DFT results

a-InGaZnO4 cooled at a rate of 270 × 10¹² K/s, O atom (bonded to 2 In, 1 Ga and 1 Zn at 1.89 to 2.18 Å), quenched sample no. 2, free of defects by LAK on r2SCAN geometries (remark: such values missed their lab check; a learned potential made the glass) => quadrupole coupling C_Q of ¹⁷O 2.30 MHz